DFT results

Q: What does DFT-HSE06 give for the (110) face of Na2HgSe2 [No. 139] (9.0 Å film)?
A: The calculated lowest direct bandgap is 2.475 eV.

Task: estimate the DFT (LDA) result for a neutral Pb-on-Ca antisite in CaPbTi2O6 [P4mm] (40-atom cell).
Answer: calculated maximum bandgap in the neighbourhood of the Fermi energy 1.960 eV and calculated energy of the lowest unoccupied state relative to the highest occupied state 1.960 eV

Task: estimate the DFT-PBEsol result for PdAu3Al4 [Cc] (remark: doubtful: the cell and its end members may not have kept one structure).
Answer: mixing enthalpy with respect to Pnma AuAl and Pnma PdAl -27.10 meV atom⁻¹

Task: estimate the DFT-PBEsol result for Ti3WNi2 [No. 123].
Answer: N(E) within ~0.2 eV of EF 1.156 states/eV per atom

Task: estimate the DFT-PBEsol result for Ir replacing Hg in β-HgS [No. 216] (1 in 16) (remark: doubtful: the moment doesn't fit the electron count, so bands are partly filled on this k-mesh).
Answer: total spin magnetic moment of the cell 1.593 Bohr magnetons and maximum local spin moment 0.584 Bohr magnetons

Task: estimate the DFT-PBEsol result for S replacing N in δ′-Ti2N (1 in 10).
Answer: substitutional energy 2.52 eV

Task: estimate the r2SCAN+D4 result for Te replacing S (next to 1 Sb) in a sheet of SbS2 (1 in 20) (remark: doubtful).
Answer: ionization energy 4.95 eV

Q: What does HSEsol give for Hf substituting for Ti in Ti2PdAl8 [P4/mmm] (1 in 8)?
A: The N(E) within ~0.4 eV of EF is 0.360 states/eV per atom.

Q: What does DFT-HSE06 give for the (001) face of PbSnSe2 [No. 129] (12.1 Å film)?
A: The calculated lowest direct bandgap is 0.881 eV.

Task: estimate the BLYP result for a neutral vacant Cr site in Cr3As [No. 223] (32-atom cell).
Answer: N(E) within ~0.4 eV of EF 0.862 states/eV per atom, spin polarization ratio near the Fermi energy -0.50 %, total spin magnetic moment of the cell 0.740 Bohr magnetons and maximum local spin moment 0.572 Bohr magnetons

Task: estimate the DFT-HSE06 result for the (001) surface of Nb2Sn [I4/mmm] (18.1 Å film) (remark: doubtful: it includes the strain energy of another functional's geometry).
Answer: surface formation energy 3.44 J m-2

Q: What does DFT-PBEsol give for the (11-20) surface of KNaPH [P3m1] (9.9 Å film)?
A: The surface formation energy is 0.43 J m-2.

Q: What does DFT-r2SCAN give for Ag2In3Sn3 [C222]?
A: The volume per atom is 24.1 Å^3/atom.

Task: estimate the r2SCAN+SOC result for Zr replacing Hf in HfTi5N5 [No. 12] (1 in 4).
Answer: N(E) within ~0.4 eV of EF 0.465 states/eV per atom

Task: estimate the DFT-PBEsol result for a (111) film of Pt (about 9 Å thick).
Answer: cell parameter a 2.770 angstrom, average nearest-neighbor distance ⟨dNN⟩ 2.762 angstrom and thickness excluding van der Waals radii 6.779 angstrom

Q: What does PET-OMat-S (machine-learned potential) give for Al substituting for In (site 1 of 5) in In5GaAs4Sb2 [Pmm2] (1 in 10)?
A: The substitutional energy is -0.35 eV.